Computed values

DFT-r2SCAN run on SrAuScSe3 (space group Pnma) finished: n(Au 5d) per atom summed over filled states = 9.7, occupied Au 5d band centre relative to the VBM = -4.20 eV, n(Sc 3d) per atom summed over filled states = 1.6, n(Se 4p) per atom summed over filled states = 4.9, occupied Se 4p band centre relative to the VBM = -2.93 eV
DFT-r2SCAN run on Ag2W2O7 (space group C2/m) finished: NN W–O separation = 1.76 angstrom, NN Ag–O separation = 2.33 angstrom